formula & case & functional & remark & reaction energy from the separated reactants to the adsorbed products, with the surface annealed [eV] \\
\hline
amorphous Si$_3$N$_4$ surface with 4.3 F atoms and 4.3 NH groups per nm² & reaction N-H* + Ru(PhEt)(Et-chd) → N-Ru(Et-chd)(PhEt·H)* (Ru(PhEt)(Et-chd) = (1-ethyl-1,4-cyclohexadiene)(ethylbenzene)ruthenium), slab cell with a surface area of 1.16 nm² & HSE06-D3(BJ)//r²SCAN+rVV10 & not checked against measurements; its edge-sharing tetrahedra may be unusually reactive; one patch of a glass that a learned potential made; the slab has a lower form & -0.21 \\